DFT results

Cl1 Ge1 P1 Sn1, atomically thin sheet, +2.25% biaxial strain in its plane; HSE03; calculated smallest direct gap 1.621 eV
zincblende aluminum phosphide (F-43m, #216); HSE06@PBE; calculated smallest direct gap 4.139 eV; vs experimental value: smallest direct gap 3.62 eV (zincblende, 298 K)
Al2S2Te (I41md), on the lattice of Ga2S2Te; HSE06@PBE; calculated smallest direct gap 3.689 eV
NaLiCl2 (P4/mmm); HSE06; calculated smallest direct gap 7.022 eV
ordered Mg₀.₂₅Cd₀.₅Hg₀.₂₅Te (Pm, #6), +3.38% shear strain between [010] and [100]; LDA; calculated smallest direct gap 0.427 eV
cadmium iodide (CdI₂), atomically thin sheet, +1.6% biaxial strain in its plane; HSE06; calculated smallest direct gap 3.751 eV
GeSnO2 (P4mm); HSE06@PBE; calculated smallest direct gap 2.603 eV
BaCaZr2O6 (Amm2); PBE; calculated smallest direct gap 3.693 eV